Q: What does harmonic transition-state theory on rev-vdW-DF2 give for the reaction cymene* → cyclo[C(CH(CH3)2)CHCHC(CH2)CHCH]* + H* on Ru(0001) (cymene: p-cymene) (remark: this method missed its lab check on barriers)?
A: The log10 k<sub>fwd</sub> (s⁻¹) at 200 °C is 11.9, the log10 k<sub>fwd</sub> (s⁻¹) at 300 °C is 12.2, the log10 k<sub>fwd</sub> (s⁻¹) at 400 °C is 12.3, the log10 of the reverse rate coefficient in s⁻¹ per surface site at 300 °C, for unit coverages of the reacting species is 6.5 and the base-10 logarithm of the reactive sticking coefficient at 300 °C is 0.0.

Q: What does harmonic transition-state theory on rev-vdW-DF2 give for the reaction MoCp(CO)2* → MoCp(CO)* + CO* on Mo(111) (remark: this method missed its lab check on barriers; the saddle has no imaginary mode on a rigid slab)?
A: The log10 k<sub>fwd</sub> (s⁻¹) at 200 °C is 10.4, the log10 k<sub>fwd</sub> (s⁻¹) at 300 °C is 11.0, the log10 k<sub>fwd</sub> (s⁻¹) at 400 °C is 11.4 and the log10 of the reverse rate coefficient in s⁻¹ per surface site at 300 °C, for unit coverages of the reacting species is 9.1.